Task: estimate the r2SCAN result for an O atom (bonded to 1 In, 1 Ga and 1 Zn at 1.88 to 2.11 Å) in InGaZnO4 quenched into the amorphous state at 3 K ps⁻¹ (no defects, quench #5) (remark: such values missed their lab check; a learned potential made the glass).
Answer: quadrupole coupling C_Q of ¹⁷O 3.47 MHz and field-gradient asymmetry η 0.56